DFT results

Formula & Case & Functional & Shortest bond length between an C atom of the adsorbate and an W atom of the surface [Å] \\
\hline
CF$_3$COOH on θ = 0.5 ML O (threefold hollows, 2×1) on W(110) & coverage 0.88 per nm², intact & rev-vdW-DF2 & 2.22 \\